transition-state theory on r2SCAN-D4//PBE0-D3(BJ) run on gas-phase reaction Hf(NMe2)3(NiPr2) → HfH(NMe2)3 + iPrN=CMe2 (remark: not checked against measurements; the saddle lies below the separated products) finished: log10 k∞ (s⁻¹) at 200 °C = -4.0, log10 k∞ (s⁻¹) at 300 °C = -1.0, log10 k∞ (s⁻¹) at 400 °C = 1.1
r2SCAN+rVV10 run on monoclinic (P21/c) HfO2 with Al on 6.25% of the cation sites and compensating vacancies on 1.56% of the O sites, clamped to the polar phase's (111) plane at +3% biaxial strain, in its own lowest orientation, one quasi-random Hf30Al2O63 cell finished: mass density ρ = 9.997 g/cc, ω_eff of the polar phonons = 313 1/cm